Simulation summary

a Si dangling bond (backed by three O) with Al in place of the Si near the interface of SiO2 on Si0.75Ge0.25(110) strained to Si (4.3 Å into the amorphous SiO2 from interface 2) was studied in HSE06 (remark: one site in one model; a hybrid's energy for a metal is a doubtful reference; not checked against measurements), where its passivation reaction energy (negative if exothermic) exchanging atoms with fcc Al and Si (Fermi level at mid-gap of Si0.75Ge0.25) equals -1.60 eV.